CuO3Ta (C2/m, monoclinic) / r²SCAN with the gap of HSE06, with independent particles / imaginary refractive index k of the film at 193 nm: 0.71 / n (film, λ = 193 nm): 2.60